KCo2O4 (space group Pmmn) by r²SCAN+U -> magnetic moment per atom 0.00 μB per atom
Ir2CuP2Cl (space group I4/mmm) by DFT (r2SCAN) -> magnetic moment per atom 0.00 μB per atom
Cu3Al7O12 (space group P-31m) by DFT (r2SCAN) -> magnetic moment per atom 0.00 μB per atom
RbTa22Nb4S4 (space group P4/mmm) by DFT (r2SCAN) -> magnetic moment per atom 0.00 μB per atom
Ba5Ta8Te9 (space group Cmmm) by DFT (r2SCAN) (remark: the magnetic order is undecided) -> magnetic moment per atom 0.00 μB per atom
Zr5Pb2B8 (space group P3m1) by DFT (r2SCAN) -> magnetic moment per atom 0.00 μB per atom
Rb2CuMgAlTe4 (space group C222) by r²SCAN+rVV10 -> magnetic moment per atom 0.00 μB per atom
KPaHf2N4 (space group R3m) by DFT (r2SCAN) -> magnetic moment per atom 0.00 μB per atom
Li2GeSe3 (space group Cmc2_1) by DFT (r2SCAN) -> magnetic moment per atom 0.00 μB per atom
K2Sb4O11 (space group C2/m) by DFT (r2SCAN) -> magnetic moment per atom 0.00 μB per atom
Hf3SnB8O20 (space group P1) by DFT (r2SCAN) -> magnetic moment per atom 0.00 μB per atom
TaNiRh (space group Ama2) by DFT (r2SCAN) -> magnetic moment per atom 0.00 μB per atom
Sc4SbAs3 (space group Pm-3m) by r²SCAN+rVV10 -> magnetic moment per atom 0.00 μB per atom
InGa4Sb5 (space group Cmc2_1) by hybrid DFT (HSE06) -> magnetic moment per atom 0.00 μB per atom
Ag7Cu8InAl16S32 (space group Cm) by r²SCANh -> magnetic moment per atom 0.00 μB per atom
Hf3SiO8 (space group C2) by DFT (r2SCAN) -> magnetic moment per atom 0.00 μB per atom